Computed values

amorphous SiO2 with 4.1 OH/nm², reaction Mo(CO)6 → Mo(CO)5* + CO at a full inhibitor layer of acetic acid (bound by AcOH + OH* → C2H3O2* + H2O; 3.4 per nm²), supercell area 1.45 nm², p_gas = 10 Pa; transition-state theory on optB88-vdW//r²SCAN+rVV10 (remark: not checked against measurements; one patch of a glass that a learned potential made; the slab has a lower form; with estimated vibrations); log10 of the net rate per site in s⁻¹ at 150 °C, ignoring competing reactions -7.5; log10 of the net rate per site in s⁻¹ at 250 °C, ignoring competing reactions -6.1; log10 of the net rate per site in s⁻¹ at 350 °C, ignoring competing reactions -5.1
a-Si3N4 with an areal density of 4.3 per nm² for NH2 and 4.3 per nm² for NH, reaction N-H* + WOCl4 → N-WCl4(OH)*, supercell area 1.16 nm², p_gas = 10 Pa; transition-state theory on HSE06-D3(BJ)//r²SCAN+rVV10 (remark: r2SCAN+rVV10 missed its lab check on sticking probabilities; includes a surface proton's move; its edge-sharing tetrahedra may be unusually reactive; one patch of a glass that a learned potential made; other bonds change too; the product can fall back, so it assumes a further step that takes 1 s; the slab has a lower form); log10 of the net rate per site in s⁻¹ at 150 °C, ignoring competing reactions -4.3; log10 of the net rate per site in s⁻¹ at 250 °C, ignoring competing reactions -3.4; log10 of the net rate per site in s⁻¹ at 350 °C, ignoring competing reactions -2.8; log10 of the net rate per site in s⁻¹ at 450 °C, ignoring competing reactions -2.5